Simulation summary

- NbFe4Pt5 in P4/mmm: r2SCAN meta-GGA mean Bader atomic volume of niobium 12.7 Å3, mean Bader atomic volume of iron 10.2 Å3, mean Bader atomic volume of platinum 18.1 Å3
- CrSb3(PO4)6 in R3: r²SCAN+U mean Bader atomic volume of chromium 7.5 Å3, mean Bader atomic volume of antimony 8.4 Å3, mean Bader atomic volume of phosphorus 2.7 Å3, mean Bader atomic volume of oxygen 15.7 Å3
- Fe2AlCl8 in C2/m: r²SCAN+U+rVV10 mean Bader atomic volume of iron 12.0 Å3, mean Bader atomic volume of aluminum 4.2 Å3, mean Bader atomic volume of chlorine 30.5 Å3
- Fr3AlF6 in Fm-3m: r2SCAN meta-GGA mean Bader atomic volume of francium 38.0 Å3, mean Bader atomic volume of aluminum 3.0 Å3, mean Bader atomic volume of fluorine 15.5 Å3
- Sc5Ge3S in P63/mcm: r2SCAN meta-GGA mean Bader atomic volume of scandium 11.7 Å3, mean Bader atomic volume of germanium 30.9 Å3, mean Bader atomic volume of sulfur 20.9 Å3
- Tl2BeBr4 in P21/m: r²SCAN+rVV10 mean Bader atomic volume of thallium 31.4 Å3, mean Bader atomic volume of beryllium 2.1 Å3, mean Bader atomic volume of bromine 36.4 Å3
- Ni3Co3S8 in R-3m: r2SCAN meta-GGA mean Bader atomic volume of nickel 11.3 Å3, mean Bader atomic volume of cobalt 8.9 Å3, mean Bader atomic volume of sulfur 17.7 Å3
- Sc2InSn in P4/mmm: r2SCAN meta-GGA mean Bader atomic volume of scandium 13.9 Å3, mean Bader atomic volume of indium 29.2 Å3, mean Bader atomic volume of tin 32.5 Å3
- Ra2PoSe2 in I4/mmm: r²SCAN+rVV10 mean Bader atomic volume of radium 32.6 Å3, mean Bader atomic volume of polonium 47.8 Å3, mean Bader atomic volume of selenium 37.5 Å3
- YPd5Si2 in Immm: r2SCAN meta-GGA mean Bader atomic volume of yttrium 15.7 Å3, mean Bader atomic volume of palladium 18.1 Å3, mean Bader atomic volume of silicon 12.2 Å3
- Mg2Pd4Zn3 in C2/m: r2SCAN meta-GGA mean Bader atomic volume of magnesium 5.3 Å3, mean Bader atomic volume of palladium 20.3 Å3, mean Bader atomic volume of zinc 13.6 Å3
- Fe3Ni12Cu in P4/mmm: r2SCAN meta-GGA mean Bader atomic volume of iron 10.0 Å3, mean Bader atomic volume of nickel 11.0 Å3, mean Bader atomic volume of copper 10.6 Å3
- C14H11NO2 in P-1: r²SCAN+rVV10 mean Bader atomic volume of carbon 9.3 Å3, mean Bader atomic volume of hydrogen 6.2 Å3, mean Bader atomic volume of oxygen 15.7 Å3, mean Bader atomic volume of nitrogen 12.9 Å3
- Pd6Cu2Zn in Fmmm: r2SCAN meta-GGA mean Bader atomic volume of palladium 15.5 Å3, mean Bader atomic volume of copper 10.9 Å3, mean Bader atomic volume of zinc 10.6 Å3
- YAgP2S6 in P-31c: r²SCAN+rVV10 mean Bader atomic volume of silver 19.2 Å3, mean Bader atomic volume of yttrium 14.5 Å3, mean Bader atomic volume of phosphorus 10.9 Å3, mean Bader atomic volume of sulfur 28.1 Å3
- Mg3HfZr2N6 in C2/m: r2SCAN meta-GGA mean Bader atomic volume of magnesium 4.9 Å3, mean Bader atomic volume of hafnium 10.2 Å3, mean Bader atomic volume of zirconium 10.3 Å3, mean Bader atomic volume of nitrogen 15.2 Å3
- MoPd4Pt4 in I4/mmm: r2SCAN meta-GGA mean Bader atomic volume of molybdenum 12.4 Å3, mean Bader atomic volume of palladium 14.1 Å3, mean Bader atomic volume of platinum 16.5 Å3
- Li2CeBiS4 in P2/m: r2SCAN meta-GGA mean Bader atomic volume of lithium 4.1 Å3, mean Bader atomic volume of cerium 19.9 Å3, mean Bader atomic volume of bismuth 21.5 Å3, mean Bader atomic volume of sulfur 31.7 Å3
- Sc3CBi in Cmmm: r2SCAN meta-GGA mean Bader atomic volume of scandium 12.9 Å3, mean Bader atomic volume of carbon 18.3 Å3, mean Bader atomic volume of bismuth 40.5 Å3
- CICl2F3 in Cmce: r²SCAN+rVV10 mean Bader atomic volume of carbon 3.6 Å3, mean Bader atomic volume of iodine 30.1 Å3, mean Bader atomic volume of chlorine 31.3 Å3, mean Bader atomic volume of fluorine 14.9 Å3
- thortveitite-type Ni2As2O7: r²SCAN+U mean Bader atomic volume of nickel 9.7 Å3, mean Bader atomic volume of arsenic 7.0 Å3, mean Bader atomic volume of oxygen 13.5 Å3
- Cs2TeI2Br4 in I4/mmm: r²SCAN+rVV10 mean Bader atomic volume of cesium 39.3 Å3, mean Bader atomic volume of tellurium 20.4 Å3, mean Bader atomic volume of iodine 46.9 Å3, mean Bader atomic volume of bromine 39.0 Å3
- CaAsO3 in P-1: r2SCAN meta-GGA mean Bader atomic volume of calcium 12.3 Å3, mean Bader atomic volume of arsenic 12.6 Å3, mean Bader atomic volume of oxygen 15.8 Å3
- HfZnAl in Imma: r2SCAN meta-GGA mean Bader atomic volume of hafnium 17.1 Å3, mean Bader atomic volume of zinc 18.2 Å3, mean Bader atomic volume of aluminum 14.4 Å3